## La$_3$NbO$_4$S$_3$ in Pna2$_1$, no. 33
DFT-r2SCAN results
electron density of states mass: 14 m_e
effective density of conduction states at 300 K: 1.3e+21 per cm³
distance to the next conduction band: 0.00 eV
hole mass: 2.6 m_e
hole density of states mass: 3.5 m_e
effective density of valence states at 300 K: 1.6e+20 per cm³

## KNa$_3$Au$_2$Bi$_2$ in Pm, no. 6
r2SCAN+rVV10 results
electron density of states mass: 0.39 m_e
effective density of conduction states at 300 K: 6.2e+18 per cm³
distance to the next conduction band: 0.55 eV
hole mass: 0.44 m_e
hole density of states mass: 1.6 m_e
effective density of valence states at 300 K: 5.2e+19 per cm³

## Ce2SeS2 in Immm
r2SCAN+rVV10 results
electron density of states mass: 1.3 m_e
effective density of conduction states at 300 K: 3.9e+19 per cm³
distance to the next conduction band of its spin: 0.14 eV
hole density of states mass: 27 m_e
effective density of valence states at 300 K: 3.5e+21 per cm³
distance to the next valence band of its spin: 0.00 eV

## K$_2$Cd$_3$Br$_8$ in C2/m, no. 12
r2SCAN+rVV10 results
electron density of states mass: 0.38 m_e
effective density of conduction states at 300 K: 5.9e+18 per cm³
distance to the next conduction band: 0.95 eV
hole mass: 5.9 m_e
hole density of states mass: 12 m_e
effective density of valence states at 300 K: 1e+21 per cm³